First-principles data

Interstitial O in cubic Y2O3 in Ia-3 (net spin 0 μB at charge +2 and 1 μB at charge +1) was studied in r2SCAN (remark: one vibration describes it poorly; one charge would lose its carrier to a band; from an extrapolated curve; such values missed their lab check), where its mean number of phonons emitted (Huang–Rhys factor) on relaxing in charge state +2 from the charge +1 geometry equals 29.
Within r2SCAN, a Sn atom occupying a La lattice site in A-lanthana (total magnetic moment 0 μB for q = +1 and 1 μB for q = 0, metastable configuration at q = 0) (remark: one charge is never the lowest (negative U); one vibration describes it poorly; from an extrapolated curve; such values missed their lab check) is found to have a mean number of phonons emitted (Huang–Rhys factor) on relaxing in charge state 0 from the charge +1 geometry of 76.
Within DD-r²SCAN, a Se monovacancy in zinc-blende ZnSe in #216 (total spin moment of 0 μB in the +2 charge state and 1 μB in the +1 charge state) (remark: one charge is never the lowest (negative U); one vibration describes it poorly; such values missed their lab check) is found to have a mean number of phonons emitted (Huang–Rhys factor) on relaxing in charge state +2 from the charge +1 geometry of 97, an energy of the effective phonon mode at charge +2, 1D configuration coordinate for the +2/+1 transition of 11 meV, an energy of the effective phonon mode at charge +1, 1D configuration coordinate for the +2/+1 transition of 11 meV and a FWHM at 0 K of the luminescence from hole capture by a centre of charge +1 of 0.28 eV.
Within r2SCAN, P on Si's site next to interstitial H in α-quartz SiO2 in P3221 (net spin 1 μB at charge +1 and 0 μB at charge 0, in a metastable form at charge 0) (remark: it has rearranged away from the named sites; one charge is never the lowest (negative U); one vibration describes it poorly; such values missed their lab check) is found to have a mean number of phonons emitted (Huang–Rhys factor) on relaxing in charge state +1 from the charge 0 geometry of 21, an energy of the effective phonon mode at charge +1, 1D configuration coordinate for the +1/0 transition of 74 meV, a mean number of phonons emitted (Huang–Rhys factor) on relaxing in charge state 0 from the charge +1 geometry of 24, an energy of the effective phonon mode at charge 0, 1D configuration coordinate for the +1/0 transition of 78 meV and a FWHM at 0 K of the luminescence from electron capture by a centre of charge +1 of 0.63 eV.
A complex of a Ba atom occupying a Hf lattice site and H at an interstitial site in monoclinic hafnia (total spin moment of 1 μB in the -2 charge state and 0 μB in the -3 charge state) was studied in HISS (remark: one charge is never the lowest (negative U); one vibration describes it poorly; such values missed their lab check), where its mean number of phonons emitted (Huang–Rhys factor) on relaxing in charge state -2 from the charge -3 geometry equals 69, its energy of the effective phonon mode at charge -2, 1D configuration coordinate for the -2/-3 transition equals 21 meV, its mean number of phonons emitted (Huang–Rhys factor) on relaxing in charge state -3 from the charge -2 geometry equals 71, its energy of the effective phonon mode at charge -3, 1D configuration coordinate for the -2/-3 transition equals 30 meV and its FWHM at 0 K of the luminescence from electron capture by a centre of charge -2 equals 0.55 eV.
An Y atom occupying a Ge lattice site in alpha-quartz germania (total spin moment of 2 μB in the +1 charge state and 1 μB in the 0 charge state) was studied in HISS (remark: it has rearranged away from the named sites; the same atoms are lower as another defect; the spin is unsure; one vibration describes it poorly; such values missed their lab check), where its mean number of phonons emitted (Huang–Rhys factor) on relaxing in charge state +1 from the charge 0 geometry equals 81, its energy of the effective phonon mode at charge +1, 1D configuration coordinate for the +1/0 transition equals 16 meV, its mean number of phonons emitted (Huang–Rhys factor) on relaxing in charge state 0 from the charge +1 geometry equals 99, its energy of the effective phonon mode at charge 0, 1D configuration coordinate for the +1/0 transition equals 18 meV and its FWHM at 0 K of the luminescence from electron capture by a centre of charge +1 equals 0.45 eV.
Within r2SCAN, a native O interstitial in monoclinic zirconium dioxide in #14 (total spin moment of 0 μB in the 0 charge state and 1 μB in the -1 charge state) (remark: a lower electronic state was found; one charge is never the lowest (negative U); one vibration describes it poorly; such values missed their lab check) is found to have a mean number of phonons emitted (Huang–Rhys factor) on relaxing in charge state 0 from the charge -1 geometry of 55, an energy of the effective phonon mode at charge 0, 1D configuration coordinate for the 0/-1 transition of 38 meV and an energy of the effective phonon mode at charge -1, 1D configuration coordinate for the 0/-1 transition of 28 meV.
Interstitial Pt in α-Al2O3 in R-3c (net spin 0 μB at charge 0 and 1 μB at charge -1, in a metastable form at charge 0) was studied in HSE06 (remark: one charge is never the lowest (negative U); one vibration describes it poorly; from an extrapolated curve; such values missed their lab check), where its mean number of phonons emitted (Huang–Rhys factor) on relaxing in charge state -1 from the charge 0 geometry equals 79.
A complex of H at an interstitial site and H at an interstitial site in beta-silicon nitride (total spin moment of 0 μB in the +2 charge state and 1 μB in the +1 charge state) was studied in HISS (remark: one charge is never the lowest (negative U); the pair isn't bound at some charges; one vibration describes it poorly; such values missed their lab check), where its mean number of phonons emitted (Huang–Rhys factor) on relaxing in charge state +2 from the charge +1 geometry equals 34, its energy of the effective phonon mode at charge +2, 1D configuration coordinate for the +2/+1 transition equals 142 meV and its energy of the effective phonon mode at charge +1, 1D configuration coordinate for the +2/+1 transition equals 82 meV.
C on O's site in wurtzite ZnO in P63mc (net spin 0 μB at charge +6 and 1 μB at charge +5, in a metastable form at charge +6) was studied in DD-r²SCAN (remark: one charge is never the lowest (negative U); an unsure charge correction; one vibration describes it poorly; such values missed their lab check), where its mean number of phonons emitted (Huang–Rhys factor) on relaxing in charge state +6 from the charge +5 geometry equals 88, its energy of the effective phonon mode at charge +6, 1D configuration coordinate for the +6/+5 transition equals 17 meV and its energy of the effective phonon mode at charge +5, 1D configuration coordinate for the +6/+5 transition equals 15 meV.
H at an interstitial site in wurtzite beryllia (total magnetic moment 0 μB for q = +1 and 1 μB for q = 0, metastable configuration at q = +1) was studied in HISS (remark: one charge is never the lowest (negative U); one vibration describes it poorly; such values missed their lab check), where its mean number of phonons emitted (Huang–Rhys factor) on relaxing in charge state +1 from the charge 0 geometry equals 21, its energy of the effective phonon mode at charge +1, 1D configuration coordinate for the +1/0 transition equals 224 meV, its mean number of phonons emitted (Huang–Rhys factor) on relaxing in charge state 0 from the charge +1 geometry equals 38, its energy of the effective phonon mode at charge 0, 1D configuration coordinate for the +1/0 transition equals 110 meV and its FWHM at 0 K of the luminescence from hole capture by a centre of charge 0 equals 0.82 eV.
Within HSE06, a complex of a S atom occupying an O lattice site and a Ga monovacancy in beta-gallium(III) oxide (CN(Ga site) = 4 O at 1.84 Å on average, CN(O site) = 3 Ga at 1.91 Å on average, total moment 0 μ_B in the -1 charge state and 1 μ_B in the -2 charge state, using the metastable structure of the -1 charge state) (remark: the same atoms are lower as another defect; a lower electronic state was found; one charge is never the lowest (negative U); one vibration describes it poorly; from an extrapolated curve; such values missed their lab check) is found to have a mean number of phonons emitted (Huang–Rhys factor) on relaxing in charge state -2 from the charge -1 geometry of 77.